DFT results

α-cristobalite SiO2(101) with 4.9 single silanols per nm², O atom (in C4H12NO3Si; bonded to H and O; donating an H bond to O) of the adsorbed product of the step O-SiMe2(NMe2)* + O3 → O-SiMe(NMe2)(CH2-OOOH)* (earlier: SiMe2(NMe2)2 binds at O-H and loses NMe2 as HNMe2), coverage 0.61 per nm²; r²SCAN+rVV10 (remark: the product may have lower forms); length of the O–H bond: 0.98 angstrom; O–O bond length: 1.40 angstrom; length of the hydrogen bond donated to oxygen, measured between H and the acceptor: 2.01 angstrom; vertical position with respect to the top non-H surface atom prior to adsorption: 1.1 angstrom
hydroxylated m-HfO2(-111) slab with 2.3 singly coordinated and 2.3 bridge-bonded OH groups per nm² of surface, O atom (bonded to H and O; donating an H bond to O) of intact adsorbed H2O2, coverage 0.76 per nm²; r²SCAN+rVV10; length of the O–H bond: 0.98 angstrom; O–O bond length: 1.45 angstrom; length of the hydrogen bond donated to oxygen, measured between H and the acceptor: 1.99 angstrom; vertical position with respect to the top non-H surface atom prior to adsorption: 1.1 angstrom
amorphous Al2O3 with 7.2 OH per nm², surface O atom (bonded to H and Al, and to Ge of the adsorbate; 0.1 Å below the adsorbate-free surface's top heavy atom) beside intact adsorbed GeCl4, coverage 0.90 per nm²; r²SCAN+rVV10 (remark: one small patch, and a learned potential made the glass; the surface is metastable, as it has a lower form; a bond of the surface opens); length of the O–H bond: 0.97 angstrom; length of the O–Al bond: 1.85 angstrom; O–Ge(ads) bond length: 2.00 angstrom